DFT results

With B2GP-PLYP-D3(BJ)//ωB97X-D3(BJ), we obtain for dissociative electron attachment to gas-phase SnHF2 yielding SnHF⁻ + F (remark: not checked against measurements) a thermodynamic energy threshold E_thr at 0 K of 2.33 eV.
Calculations on bis(ethylcyclopentadienyl)ruthenium adsorbed on a full inhibitor layer of ethanol (bound by EtOH + OH* → C2H5O* + H2O; 5.4 per nm²), less one molecule per cell, on OH-terminated amorphous Al2O3 (7.2 OH nm⁻²) (1.11 nm² cell, gas at 10 Pa) with transition-state theory on optB88-vdW//r2SCAN+rVV10 (remark: not checked against measurements; one patch of a glass that a learned potential made; the slab has a lower form; with estimated vibrations) yield a log10(equilibrium coverage) of the molecularly adsorbed species at 250 °C, as a fraction of sites and with reactions neglected of -4.3.
Calculations on the Va_Al–Ge_Al complex in wurtzite AlN (space group No. 186) (in the lowest form on its migration path) with PBEsol (remark: a rival form or path lies close; not checked against measurements) yield a relaxation volume ΔV_rel of the -2 charge state, Fermi energy at the valence band edge of 5.2 Å3 and a V_rel (q = -2, E_F = CBM) of -8.0 Å3.
With r2SCAN on r2SCAN+rVV10 geometries, we obtain for one Xe atom in hydrogenated amorphous silicon nitride (SiN:H) with 20% H (modelled as Si44N62H26) (at one cell's lowest site, centred 2.13 Å from the nearest atom of the undisturbed glass, closest contact Xe to H 2.40 Å) (remark: not checked against measurements; the glass is a bond-switching model) a gas insertion energy E_ins (w.r.t. the free gas, negative for binding) of 1.79 eV.
With HSE06 on r2SCAN geometries, we obtain for a Ga atom (neighbours O at 1.81, 1.85 and 1.87 Å; H at 1.60 Å; nearest metal Zn at 2.84 Å; 1.6 Å from the defect) at an O vacancy holding one H (charge -1; as H on metal; the missing O was bonded to 2 In and 1 Ga; nearest metals Ga at 1.8 Å, In at 2.2 Å, Zn at 2.7 Å, Ga at 3.0 Å and In at 3.2 Å) in underdense amorphous InGaZnO4 of density 4.75 g/cm³ (remark: such values missed their lab check; a learned potential made the glass; it may ionize in a larger cell; metals trap two of the electrons, and in HSE06 such forms are almost never as stable as charge +1) a NQCC C_Q for Ga-71 of -12.4 MHz and an EFG tensor asymmetry of 0.75.
With PBEsol, we obtain for wurtzite Al0.75Sc0.25N with substitutional Ca (4.17% of cations) and substitutional O (4.17% of anions) (stress-free, one quasi-random Al34Sc12Ca2N46O2 cell) a longitudinal sound velocity v_33^D of 8.78 km s⁻¹.
Calculations on the Va_Si–As_Si complex in diamond cubic Si (space group No. 227) (net spin 1 μB at charge 0 and 0 μB at charge -1) with HISS (remark: the spin is unsure; such values missed their lab check) yield a vertical optical transition energy for electron ionization at q = -1 of 0.69 eV, a vertical luminescence energy for valence-band hole capture, initial defect charge -1 of 0.73 eV and a vertical excitation energy from the VBM to the defect level, initial charge state 0 of 1.41 eV.
With HSE06, we obtain for ScNiSn intermetallic (space group No. 62) (r2SCAN structure, axes b < a < c) an a-axis ρ₀λ figure of merit in the constant-mean-free-path approximation of 17.0 ×10⁻¹⁶ Ω m², a resistivity–mean free path product for transport along b, constant-λ approximation of 13.7 ×10⁻¹⁶ Ω m², a product of bulk resistivity and electron mean free path for current along c, with constant mean free path of 26.5 ×10⁻¹⁶ Ω m² and a ρλ product (constant mean free path, from the direction-averaged conductivity) of 17.7 ×10⁻¹⁶ Ω m².
With PBEsol, we obtain for S substituting for Al at the Σ5 (210)[001] symmetric tilt grain boundary in L1_2-Al3Sc (one solute atom per 1.12 nm²) (remark: not checked against measurements) a Rice-Wang strengthening energy per solute atom (positive = strengthening, negative = embrittling), solute in its most stable site on either fracture surface of -1.20 eV.
With r2SCAN+rVV10, we obtain for the reaction N2(g) → N2* (addition to dangling bonds; one N atom bonds to each site) at an atom of a step's edge and the lower terrace's nearest (bare Si and bare C) on stepped 4H-SiC(000-1) surface with bilayer steps, H-terminated except at the reaction site (2.62 nm² cell) a transition-state Bader charge of the reacting Si atom of 2.78 e and a transition-state Bader charge of the reacting C atom of -2.81 e.
With r2SCAN+rVV10, we obtain for Al/Ta co-doped tetragonal Hf0.5Zr0.5O2 (P42/nmc) with 6.25% Al and 6.25% Ta on the cation sites (stress-free, one quasi-random Hf14Zr14Al2Ta2O64 cell) (remark: the tetragonal cell is distorted, and is tetragonal only on average) an effective coordination number of Ta of 5.9, a mean interatomic distance from Ta to its bonded neighbors of 2.006 Å, an effective coordination number of O of 3.0 and a mean interatomic distance from O to its bonded neighbors of 2.090 Å.
With r2SCAN on r2SCAN+rVV10 geometries, we obtain for a Cl atom (in ClH2OSi; bonded to Si; accepting an H bond from O) of the adsorbed product of the step O-SiHCl2* + H2O → O-SiHCl(OH)* + HCl (earlier: SiHCl3 binds at O-H and loses Cl as HCl) on amorphous SiO2 with a surface OH density of 4.1 nm⁻² (coverage 0.69 per nm²) (remark: one small patch, and a learned potential made the glass; the surface is metastable, as it has a lower form; the product may have lower forms) a Bader charge on Cl in the ground state of -0.75 e, a net Bader charge of the core-ionized chlorine atom, core-hole charge included of 0.04 e and an adsorbate's uptake of Bader electrons in response to core ionisation (overstates the charge transfer) of 0.11.